Calculated properties

## ZnCd3S2Se2 (Pm)
PBE results
mean nearest-neighbour (NN) distance of zinc for a coordination number of 4: 2.467 Å
mean nearest-neighbour (NN) distance of cadmium for a coordination number of 4: 2.618 Å